Computed values

a WS₂(0001)/Ba₂HfS₄(110) heterostructure was studied in r2SCAN+rVV10 with HSE06 band edges, where its valence band lineup (film measured from the substrate) equals 0.69 eV and its conduction band lineup (film measured from the substrate) equals 0.57 eV.
TiCr2 on GaAs(001) was studied in r2SCAN, where its interfacial energy equals 0.35 J/m².
Pt₂Si deposited on Si(110), with Ga segregated at the interface was studied in r2SCAN, where its interfacial energy equals 0.50 J/m².
Within r2SCAN, TaB deposited on 3C-SiC(110) is found to have an interfacial energy of 2.94 J/m².